Calculated properties

CCSD(T)//ωB97X-D3(BJ) predicts that the gas-phase dissociative ionization e⁻ + LaCl3(SMe2) → LaCl2(SMe2) + Cl⁺ + 2 e⁻ (remark: not checked against measurements) has a thermochemical threshold energy at 0 K of 18.45 eV. r2SCAN with a full core hole predicts that an O atom (of a hydroxyl; neighbours Zn at 1.93 Å (which has 4 O), Zn at 1.94 Å (4 O); H at 0.983 Å; 0.98 Å from the defect) at interstitial H (charge +1; as a hydroxyl; nearest metals Zn at 2.4 Å, Ga at 2.5 Å, Zn at 2.5 Å, In at 2.9 Å and In at 3.1 Å) in amorphous In-Ga-Zn oxide (In:Ga:Zn = 3:2:1) (remark: such values missed their lab check; a learned potential made the glass) has a shift of the onset of the O K-edge absorption (relative to the same atom without the defect) of 1.27 eV and a shift of the centroid of the O K-edge absorption (relative to the same atom without the defect) of 0.88 eV. HSE06 gives V_O defect in the interface region of a-La<sub>2</sub>O<sub>3</sub> on a-HfO<sub>2</sub> (within a-La<sub>2</sub>O<sub>3</sub>, 2.3 Å beyond interface 1, first shell of 4 La) (remark: one site in one model) a net spin moment (charge state +2) of 0.00 μB and a shortest distance across the vacancy, La-La (charge state +2) of 3.72 Å. LAK with a full core hole on r2SCAN geometries gives an O atom (neighbours Zn at 1.93 Å (which has 5 O), Ga at 1.94 Å (3 O), Zn at 2.10 Å (4 O), Zn at 2.10 Å (4 O); 3.27 Å from the defect) at an O vacancy (charge 0; the missing O was bonded to 2 Ga and 2 Zn; nearest metals Zn at 1.5 Å, Ga at 1.5 Å, Zn at 2.3 Å, Ga at 2.3 Å and Ga at 3.5 Å) in a-In–Ga–Zn–O with cation ratio In:Ga:Zn = 1:3:2 (1 eV broadening, energies calibrated against the measured ZnO peak) (remark: not checked against measurements; a learned potential made the glass) a peak cross-section of the O K-edge absorption (1st of 2 peaks) of 1.07 Mb and a peak cross-section of the O K-edge absorption (2nd of 2 peaks) of 0.53 Mb. PBEsol predicts that Mg-W codoped zincblende GaN with 12.5% and 4.17% of the cations replaced, respectively (fully relaxed Ga<sub>40</sub>Mg<sub>6</sub>W<sub>2</sub>N<sub>48</sub> supercell, one special quasi-random structure) (remark: not checked against measurements) has a lattice constant a of 4.540 Å. r2SCAN on r2SCAN+rVV10 geometries predicts that a surface Ti atom (bonded to 8 Si, and to F of the adsorbate; level with the adsorbate-free surface's top heavy atom) beside intact adsorbed CF3 on bare C54-TiSi2(001) (coverage 0.64 per nm²) (remark: the thin slab distorts; the surface is metastable, as it has a lower form) has a Bader charge of Ti (ground state) of 1.29 e and a Bader charge of Ti (with the core hole, counting its charge) of 0.90 e. r2SCAN ΔSCF on HSE06 geometries gives an added O atom (bonded to 2 Si at 1.59 to 1.73 Å with an angle of 134°; 1.1 Å into the amorphous SiO2 from the Si0.75Ge0.25/SiO2 interface at the channel's upper face) at a Si dangling bond (backed by one Ge, one O and one Si) with added O (charge -1; 0.3 Å into the amorphous SiO2 from the Si0.75Ge0.25/SiO2 interface at the channel's upper face) in a stack of HfO<sub>2</sub>/SiO<sub>2</sub> on (001) Si<sub>0.75</sub>Ge<sub>0.25</sub> coherently strained to silicon (remark: atoms' shifts narrowly missed their lab check; one small model of the interface; the alloy is an ordered stand-in) a core-level O 1s binding-energy shift (relative to the mean line inside the amorphous SiO2 on the channel's upper face without the defect) of -1.99 eV. HSE06 on r2SCAN geometries gives a Zn atom (bonded to 5 O; to 4 O without the defect; 2.56 Å from the defect) at interstitial H (charge -1; as a hydroxyl; nearest metals Zn at 2.6 Å, In at 2.9 Å, In at 2.9 Å, Ga at 3.0 Å and In at 3.1 Å) in a-In–Ga–Zn–O with cation ratio In:Ga:Zn = 3:1:1 (remark: such values missed their lab check; a learned potential made the glass; it may ionize in a larger cell; metals trap two of the electrons, and in HSE06 such forms are almost never as stable as charge +1) a quadrupole coupling C_Q of ⁶⁷Zn of -10.5 MHz. r2SCAN on r2SCAN+rVV10 geometries gives tantalum-doped 2H-MoS<sub>2</sub> (P63/mmc) at a doping level of 5.8×10²⁰ atoms/cm³ (3.12% Mo-site substitution) (bulk layered structure, periodically repeated neutral impurities, r2SCAN+rVV10 lattice of the pure host, spin-orbit coupling not included) (remark: not checked against measurements) a Fermi level below the valence band edge (undoped host with as many holes in jellium) of 0.320 eV. r2SCAN on HSE06 geometries gives Si on Al's site next to interstitial N in wurtzite AlN (P63mc) (charge -1, spin 1/2, about C1 symmetry) (remark: this charge is never the stable one) a net spin on all the Al atoms of 0.29 electrons, a net spin on all the N atoms of 0.40 electrons and a net spin on all the Si atoms of 0.32 electrons. r2SCAN+rVV10 predicts that one N atom on free-standing monolayer h-BN with a six-atom hole (one ring) (remark: barely checked against measurements) has a binding energy (at its deepest site, against the free atom, positive if bound) of 4.63 eV, an energy relative to ½ N2 (at its deepest site) of 0.15 eV and an energy relative to an adatom on the pristine sheet (at its deepest site) of -4.45 eV. RPBE//r2SCAN+rVV10 predicts that the reaction BaH* + F* → Ba vacancy + BaHF(g) at a top Ba atom (originally bonded to 7 F) on BaF<sub>2</sub>(111) surface (1.48 nm^2 surface supercell) (remark: not checked against measurements) has a desorption energy of the etch product of 4.26 eV. r²SCAN gives a Si vacancy with added 3 H near the interface of SiO2 on the polar faces of 4H-SiC (interface 1 (SiO<sub>2</sub> on the silicon face, (0001), of 4H-SiC), 0.7 Å into the 4H-SiC) (remark: one site in one model; not checked against measurements) a binding energy (positive if bound) relative to 3 free H atoms (Fermi level at the CBM of 4H-SiC) of 10.98 eV. ωB97M-V/SMD//B3LYP-D4 with no outer waters and a literature proton hydration energy predicts that the acid dissociation [Ca(C<sub>6</sub>H<sub>6</sub>O<sub>7</sub>)(H<sub>2</sub>O)<sub>5</sub>] ⇌ [Ca(C<sub>6</sub>H<sub>5</sub>O<sub>7</sub>)(H<sub>2</sub>O)<sub>5</sub>]⁻ + H⁺ in water (ligand, in any protonation state: citrate) (remark: this method missed its lab check; the method's mean absolute error on like measurements is 4.1 log units) has a pKa at 25 °C of 5.4 and a standard Gibbs energy of reaction at 25 °C of 30.7 kJ/mol. transition-state theory on RPBE with r2SCAN+rVV10's prefactor predicts that an individual Pb atom on the (100) surface of Au (remark: the same calculation in r2SCAN+rVV10 missed its lab check on barriers) has a rate per path of hopping in the easiest direction (25 °C) of 3800 s⁻¹, a rate per path of hopping in the easiest direction (100 °C) of 200000 s⁻¹, a rate per path of hopping in the easiest direction (250 °C) of 1.9e+07 s⁻¹ and a rate per path of hopping in the easiest direction (400 °C) of 2.3e+08 s⁻¹. LAK ΔSCF on r2SCAN geometries gives an O atom (of a hydroxyl; neighbours Ga at 2.02 Å (which has 6 O), Zn at 2.08 Å (4 O); H at 0.987 Å; 0.99 Å from the defect) at interstitial H (charge +1; as a hydroxyl; nearest metals Zn at 2.3 Å, Ga at 2.5 Å, Ga at 2.6 Å, In at 2.6 Å and In at 2.9 Å) in a-In–Ga–Zn–O with cation ratio In:Ga:Zn = 2:1:3 (remark: a learned potential made the glass; without the cell's charged background, about 0.2 eV higher per unit of positive charge) a core-level O 1s binding-energy shift (relative to its element's mean in the defect-free film) of 1.34 eV. r²SCAN gives an O atom (neighbours Zn at 1.98 Å (which has 4 O), Zn at 2.05 Å (4 O), In at 2.09 Å (4 O), In at 2.25 Å (6 O); 1.72 Å from the defect) at an O vacancy holding one H (charge 0; as H on metal; the missing O was bonded to 2 In and 2 Zn; nearest metals In at 2.0 Å, Zn at 2.1 Å, Zn at 2.3 Å, In at 2.6 Å and Zn at 2.7 Å) in a-In-Zn-O (cation ratio In:Zn = 1:3) (remark: a learned potential made the glass; it may ionize in a larger cell; this form is never the stable one in HSE06) a net s spin on the atom (in its PAW sphere) of 0.007 electrons and a net p spin on the atom (in its PAW sphere) of 0.050 electrons. harmonic transition-state theory on optB88-vdW//rev-vdW-DF2 predicts that the reaction Ir(CH2CHCHCH2)(Cp)* → Ir(Cp)* + CH2CHCHCH2* on Ir(211) precovered with 7.7 NH per nm² (1.82 nm² cell) (remark: the same calculation in rev-vdW-DF2 missed its lab check on clean surfaces' barriers; the barrier may be too high, as the path starts above the reactants' lowest state; any barrier to entering the layer is left out; may be too fast, as any rise to the separated fragments isn't counted) has a log10 of the reaction probability per collision from the gas (300 °C, if the layer doesn't block it) of 0.0. PBEsol gives a rutile cell of 16 TiO<sub>2</sub> formula units in which 1 Be and 1 W occupy Ti sites (lowest-energy config. found, stress = 0, SG P1, ideal rutile axes, a ≤ b) (remark: not checked against measurements; the rutile cell is partly reconstructed; the rutile cell can't hold a distortion that may lower it; undoped rutile TiO2 comes out much too soft; includes local shifts around the defects) a mean polar displacement of Ti along a of 0.016 Å, a mean polar displacement of Ti along b of 0.018 Å and a mean polar displacement of Ti along c of 0.000 Å. HISS gives the Ag<sub>Zn</sub>-V<sub>Zn</sub> complex in wurtzite ZnO (No. 186) (total magnetic moment 1 μB for q = -2 and 0 μB for q = -3) (remark: the pair isn't bound at some charges; an unsure charge correction; such barriers missed their lab check, and real ones can be far lower) a classical capture barrier from the configuration-coordinate curves (electron capture at charge -2) of 0.05 eV, a Marcus capture barrier (electron capture at charge -2) of 0.04 eV and a Marcus capture barrier (hole capture at charge -3) of 0.50 eV. ωB97X-D3(BJ) gives the homogeneous gas reaction in which Sc(C<sub>2</sub>H<sub>5</sub>)<sub>2</sub>Cl and Zn(C<sub>2</sub>H<sub>5</sub>)<sub>2</sub> swap ligands to yield Sc(C<sub>2</sub>H<sub>5</sub>)<sub>3</sub> and Zn(C<sub>2</sub>H<sub>5</sub>)Cl a reaction entropy at 298 K and 1 bar of -1.1 J/(mol K) and a zero-point contribution to the reaction enthalpy of -3.5 kJ/mol. r2SCAN + transition-state theory predicts that interstitial H in amorphous In-Ga-Zn oxide (In:Ga:Zn = 1:4:1) (174-atom sample no. 6) (remark: a learned potential made the glass; not checked against measurements) has a ratio of the proton's diffusivity to the deuteron's (at 100 °C) of 1.4, a ratio of the proton's diffusivity to the deuteron's (at 300 °C) of 1.3 and a ratio of the proton's diffusivity to the deuteron's (at 400 °C) of 1.3. RPBE//rev-vdW-DF2 gives SiH<sub>4</sub>* → SiH<sub>3</sub>* + H* on acac-precovered Mo(110) (1.7 acac/nm²) (1.75 nm² cell, acac: acetylacetonate) (remark: the search may have missed a lower arrangement of the layer; no saddle, as the path falls straight to the products; the top lies below the separated reactants or products) an energy of the proposed path's top relative to the gas-phase reactant of -1.55 eV. r2SCAN-D4/SMD//B3LYP-D4 gives the aqueous oxidation of the Si-Si bond of Si(SiH3)(OH)2-SiH3 (a cluster model of silicon) by H2SO5 (3 further explicit waters, etchant at 1 mol/L, its parts already together, one-step oxidation) (remark: this method missed its lab check; another saddle is lower in this method) a Gibbs energy barrier at 25 °C (largest rise from the reactants or any minimum reached first) of 66.1 kJ/mol and a log10 of the Eyring rate per bond in s⁻¹ (25 °C, 1 mol/L of preassociated etchant) of 1.2.